| compound | symmetry | system | theory | formation enthalpy [eV atom⁻¹] |
|---|---|---|---|---|
| pentanickel tetraphosphide | R3m, rhombohedral | - | r²SCAN | -0.40 |
| yttrium nickelate | Pnma, orthorhombic | - | r²SCAN | -2.52 |
| Y9Si46 | P321 | no spin | r²SCAN | -0.29 |
| Cr<sub>3</sub>Co<sub>7</sub>Ga<sub>6</sub> | P-4m2, tetragonal | - | r²SCAN | -0.10 |
| AuInS<sub>2</sub> | Iba2, orthorhombic | - | r2SCAN+rVV10 | -0.42 |
| Ta<sub>3</sub>In | Pm-3n, cubic | - | r²SCAN | 0.07 |
| BaLaO2 | Pm | - | r²SCAN | -2.96 |
| TlOsO<sub>4</sub> | I4<sub>1</sub>/amd, tetragonal | - | r²SCAN | -0.99 |
| Mg<sub>3</sub>NiSb | P4/nmm, tetragonal | - | r2SCAN+rVV10 | -0.18 |
| BiFe<sub>4</sub>SbO<sub>9</sub> | Pmc2<sub>1</sub>, orthorhombic | - | r2SCAN+U | -1.61 |
| ZnAlN | Pm | - | r²SCAN | -1.04 |
| Mn<sub>2</sub>CrSbS<sub>6</sub> | C2/c, monoclinic | - | r2SCAN+rVV10 | -0.78 |
| LiBe<sub>4</sub>BN<sub>4</sub> | Pmmn, orthorhombic | - | r²SCAN | -1.00 |
| NiZnAsBr | R-3m | - | r2SCAN+rVV10 | -0.48 |
| AlV<sub>2</sub>O<sub>4</sub> | C2/m, monoclinic | - | r2SCAN+U | -2.77 |
| Rh<sub>2</sub>Sn<sub>6</sub>Ge | P-3m1, trigonal | - | r²SCAN | -0.25 |